Computed values

baddeleyite (zirconia), pair made of a Ti-on-Zr substitution and a Si-on-Zr substitution, charge +1, spin 1/2, about C1 symmetry, nucleus: Zr with 7 O at 2.04 to 2.27 Å, 2.24 Å from the atom with the most spin by PBEsol on HSE06 geometries (remark: a lower, rearranged state exists; the isotropic part is numerically unsure by about 3 MHz; the isotropic part lacks core polarization) => isotropic hyperfine parameter a for zirconium-91 5.18 MHz